Calculated properties

- ZrTiN (001) (C2/m), slab thickness = 4.9 Å: hybrid DFT (HSE06) (remark: doubtful: it includes the strain energy of another functional's geometry) specific surface energy 1.86 J/m2
- Cu8Al3 (100) (C2/m), slab thickness = 11.9 Å: hybrid DFT (HSE06) (remark: doubtful: it includes the strain energy of another functional's geometry) specific surface energy 1.71 J/m2
- Zr2Co2Au (100) (P4/mbm), slab thickness = 10.4 Å: hybrid DFT (HSE06) (remark: doubtful: it includes the strain energy of another functional's geometry) specific surface energy 2.05 J/m2
- Al3BN2P2 (P3m1), (11-20) surface, 4.9 Å film: r2SCAN+D3(BJ)-ATM specific surface energy 1.10 J/m2
- BaGaGeH (11-20) (P3m1), slab thickness = 10.8 Å: r2SCAN+D3(BJ) specific surface energy 0.86 J/m2
- Rb2TiCl4Br2 (101) (I4/mmm), slab thickness = 11.7 Å: DFT (LDA) (remark: doubtful: it includes the strain energy of another functional's geometry) specific surface energy 0.11 J/m2
- Ti4WCo3 (110) (P4/mmm), slab thickness = 6.4 Å: hybrid DFT (HSE06) (remark: doubtful: it includes the strain energy of another functional's geometry) specific surface energy 2.32 J/m2
- WFe5Al4 (101) (P4/mmm), slab thickness = 11.3 Å: EAM (force field) specific surface energy 1.75 J/m2
- niobium(IV) oxide (010) (P-1), slab thickness = 8.6 Å: DFT (r2SCAN) specific surface energy 0.97 J/m2
- Ir5Rh4 (100) (I4/mmm), slab thickness = 8.1 Å: DFT (PBEsol) specific surface energy 3.00 J/m2
- Ti2SnN (11-20) (R3m), slab thickness = 7.7 Å: DFT (r2SCAN) specific surface energy 1.54 J/m2
- Ba2TiSe4 (100) (I4/mmm), slab thickness = 12.3 Å: PET-OMat-S (machine-learned potential) specific surface energy 0.34 J/m2
- AgZn2Ga (11-20) (R3m), slab thickness = 7.3 Å: DFT (PBEsol) specific surface energy 0.88 J/m2
- Au3ZnSn3 (11-20) (R-3), slab thickness = 7.9 Å: hybrid DFT (HSE06) (remark: doubtful: it includes the strain energy of another functional's geometry) specific surface energy 0.47 J/m2
- Ca4IrZn (001) (C2/c), slab thickness = 8.2 Å: DFT (r2SCAN) (remark: doubtful: it includes the strain energy of another functional's geometry) specific surface energy 0.81 J/m2
- BaAg2SiS2Te2 (100) (C2), slab thickness = 17.8 Å: HSE12s (remark: doubtful: it includes the strain energy of another functional's geometry) specific surface energy 0.16 J/m2
- Co2ZnSn4 (10-11) (R-3m), slab thickness = 10.8 Å: DFT (r2SCAN) specific surface energy 0.95 J/m2
- SrNiGeN (100) (P4/nmm), slab thickness = 5.6 Å: hybrid DFT (HSE06) (remark: doubtful: it includes the strain energy of another functional's geometry) specific surface energy 1.19 J/m2
- Ti6Ni2N (100) (C2/m), slab thickness = 5.0 Å: PET-OMat-S (machine-learned potential) specific surface energy 2.14 J/m2
- Ni2CuIn2 (10-10) (P-3m1), slab thickness = 10.7 Å: SevenNet-0 (machine-learned potential) specific surface energy 1.35 J/m2
- GeSc2Te4 (I-4m2), (100) surface, 5.8 Å film: DFT (PBEsol) specific surface energy 0.26 J/m2
- MgGa2GeN4 (100) (I-42m), slab thickness = 9.2 Å: r2SCAN+SOC (remark: doubtful: it includes the strain energy of another functional's geometry) specific surface energy 3.32 J/m2
- Ni5Ga2Sb (100) (I4/mmm), slab thickness = 3.7 Å: SevenNet-0 (machine-learned potential) specific surface energy 1.29 J/m2
- La3Pt2NiZnSn2 (010) (Amm2), slab thickness = 12.9 Å: DFT (PBEsol) specific surface energy 1.12 J/m2
- CsCaSbCl6 (P312), (11-20) surface, 14.0 Å film: BLYP (remark: doubtful: it includes the strain energy of another functional's geometry) specific surface energy 0.14 J/m2
- PdNi2Au3Sn6 (10-10) (P-3m1), slab thickness = 3.6 Å: HSEsol (remark: doubtful: it includes the strain energy of another functional's geometry) specific surface energy 0.93 J/m2
- MoPt2Cu (110) (P4/mmm), slab thickness = 5.8 Å: DFT (PBEsol) specific surface energy 2.65 J/m2
- Na3Sr3Sb2Bi (10-10) (P-62m), slab thickness = 21.3 Å: MS1 (remark: doubtful: it includes the strain energy of another functional's geometry) specific surface energy 0.62 J/m2
- VFeSb (P63/mmc), (11-20) surface, 8.7 Å film: MACE-MPA-0 (machine-learned potential) specific surface energy 0.60 J/m2
- yttrium tetraboride (101) (P4/mbm), slab thickness = 3.5 Å: DFT (PBEsol) specific surface energy 2.50 J/m2
- zirconium monogermanide (010) (Cmcm), slab thickness = 10.1 Å: DFT (r2SCAN) specific surface energy 1.47 J/m2
- Y3CoTe (010) (P21/m), slab thickness = 5.8 Å: hybrid DFT (HSE06) (remark: doubtful: it includes the strain energy of another functional's geometry) specific surface energy 0.95 J/m2